Calculated properties

formula, symmetry, system, method, remark, result
all-amorphous HfO₂-on-Al₂O₃ stack, -, Al atom (bonded to 4 O at 1.70 to 1.84 Å; 2.6 Å from the defect's centre; 4.4 Å into the amorphous Al2O3 from the interface) at an O vacancy (charge +2; 5.1 Å into the amorphous Al2O3 from the interface) in a stack, PBEsol ΔSCF on HSE06 geometries, atoms' shifts narrowly missed their lab check; one small model of the interface; includes a wider rearrangement of the stack; the frozen core made Al's shifts 12% off in test molecules, "Al 2p binding energy shift with respect to the same atom without the defect 1.44 eV; initial-state part of the defect-induced Al 2p BE shift (same atom, with vs. without the defect) 1.48 eV; final-state (screening) contribution to the Al 2p binding energy shift relative to the same atom in the defect-free structure -0.04 eV"
all-amorphous Al₂O₃-on-In₃GaZn₂O₈ stack, -, Al atom (bonded to 3 O at 1.81 to 1.84 Å and 1 Al at 2.77 Å; 1.5 Å from the defect's centre; 2.0 Å into the amorphous Al2O3 from the interface) at an O vacancy (charge 0; 2.1 Å into the amorphous Al2O3 from the interface) in a stack, PBEsol ΔSCF on HSE06 geometries, atoms' shifts narrowly missed their lab check; one small model of the interface; the frozen core made Al's shifts 12% off in test molecules, "EB − ⟨EB⟩ for Al 2p (average taken inside the amorphous Al₂O₃ without the defect) -0.65 eV; Al 2p core-level shift in the initial-state approximation, relative to the average for atoms inside the amorphous Al₂O₃ in the absence of the defect 0.07 eV; total minus initial-state Al 2p BE shift, both measured from the mean line inside the amorphous Al₂O₃ with the defect absent -0.72 eV"
a-Al₂O₃ on (2̄01)-oriented β-Ga₂O₃, -, Al atom (bonded to 3 O at 1.79 to 1.93 Å; 1.7 Å from the defect's centre; 2.5 Å into the amorphous Al2O3 from the interface) at an O vacancy (charge 0; 1.9 Å into the amorphous Al2O3 from the interface) in a stack, PBEsol ΔSCF on HSE06 geometries, atoms' shifts narrowly missed their lab check; one small model of the interface; the glass has partly ordered; the frozen core made Al's shifts 12% off in test molecules, "Al 2p binding energy shift with respect to the same atom without the defect -0.71 eV; initial-state part of the defect-induced Al 2p BE shift (same atom, with vs. without the defect) 0.05 eV; final-state (screening) contribution to the Al 2p binding energy shift relative to the same atom in the defect-free structure -0.76 eV"
cubic yttrium oxide, "Ia3̄, cubic", "complex formed by Y-site Al and Y-site Ca, charge -1, on the Y site with 6 O at 2.25 to 2.33 Å, atom: Al with 4 O at 1.85 to 1.88 Å, part of the defect", HSE06 ΔSCF on r2SCAN geometries, "such values missed their lab check, which had only other elements", Al 2p XPS chemical shift vs. Al on the Y site (q = 0) -0.40 eV
rhombohedral lanthanum aluminate, -, "complex formed by La-site Ca and O-site N, charge +2, atom: Al with 5 O at 1.73 to 2.10 Å and 1 N at 1.84 Å, 1.8 Å from the defect", r2SCAN ΔSCF, "such values missed their lab check, which had only other elements", ΔBE(Al 2p) vs. defect-free bulk 0.21 eV; Al 2p initial-state CLS vs. defect-free bulk 0.21 eV; final-state term of the Al 2p CLS (referenced to the defect-free bulk) 0.00 eV
Al₂O₃ film on (0001)-oriented 4H-SiC, -, Al atom (bonded to 3 O at 1.81 to 1.91 Å and 1 Al at 2.48 Å; 1.9 Å from the defect's centre; 5.0 Å into the amorphous Al2O3 from the interface at the C face (000-1) of 4H-SiC) at an O vacancy (charge 0; 5.3 Å into the amorphous Al2O3 from the interface at the C face (000-1) of 4H-SiC) in a stack, PBEsol ΔSCF on HSE06 geometries, atoms' shifts narrowly missed their lab check; one small model of the interface; the frozen core made Al's shifts 12% off in test molecules, "Al 2p binding energy shift with respect to the same atom without the defect -1.39 eV; initial-state part of the defect-induced Al 2p BE shift (same atom, with vs. without the defect) -0.84 eV; final-state (screening) contribution to the Al 2p binding energy shift relative to the same atom in the defect-free structure -0.55 eV"
Si2N2O, Cmc21, "Al on Si's site next to O on N's site, charge 0, atom: Al with 2 O at 1.69 to 1.88 Å and 2 N at 1.80 to 1.81 Å, part of the defect", r2SCAN ΔSCF, "such values missed their lab check, which had only other elements", Al 2p XPS chemical shift vs. Al on the Si site (q = -1) 1.57 eV; initial-state Al 2p binding-energy shift with respect to the Al_Si defect with charge -1 1.47 eV; final-state relaxation contribution to the Al 2p BE shift (reference: Al on the Si sublattice at charge -1) 0.10 eV
wurtzite aluminum nitride, "P6₃mc, hexagonal", "Al-site K, charge -2, atom: Al with 4 N at 1.80 to 1.92 Å, 3.2 Å from the defect", PBEsol ΔSCF on r2SCAN geometries, "such values missed their lab check, which had only other elements", ΔBE(Al 2p) vs. defect-free bulk -1.18 eV
alpha-alumina, "R3̄c, rhombohedral", "complex formed by Al-site Hf and a vacancy on the O sublattice, charge -3, atom: Al with 3 O at 1.93 to 2.35 Å and 1 Hf at 2.51 Å, 1.3 Å from the defect", r2SCAN ΔSCF, "such values missed their lab check, which had only other elements", ΔBE(Al 2p) vs. defect-free bulk -3.91 eV; Al 2p initial-state CLS vs. defect-free bulk -3.06 eV; final-state term of the Al 2p CLS (referenced to the defect-free bulk) -0.85 eV
hafnium silicate, "I4₁/amd, tetragonal", "complex formed by Si-site Al and O-site F, charge 0, atom: Al with 3 O at 1.70 Å and 1 F at 1.76 Å, part of the defect", HSE06 ΔSCF on r2SCAN geometries, "such values missed their lab check, which had only other elements", Al 2p XPS chemical shift vs. Al on the Si site (q = -1) 1.23 eV
B3 aluminum arsenide, -, "complex formed by As-site Te and a vacancy on the Al sublattice, charge -2, atom: Al with 3 As at 2.45 Å and 1 Te at 2.63 Å, 2.6 Å from the defect", HSE06 ΔSCF on r2SCAN geometries, "such values missed their lab check, which had only other elements; one k-point can split like atoms by about 0.3 eV", ΔBE(Al 2p) vs. defect-free bulk -0.41 eV
all-amorphous Al₂O₃-on-InGa₃Zn₂O₈ stack, -, Al atom (bonded to 1 H at 1.64 Å and 3 O at 1.72 to 1.78 Å; bonded to the added H; 1.8 Å into the amorphous Al2O3 from the interface) at an O vacancy with added 2 H (charge +2; 0.1 Å into the amorphous Al2O3 from the interface) in a stack, HSE06 ΔSCF, atoms' shifts narrowly missed their lab check; one small model of the interface; includes a wider rearrangement of the stack; the frozen core made Al's shifts 12% off in test molecules, Al 2p binding energy shift with respect to the same atom without the defect 0.78 eV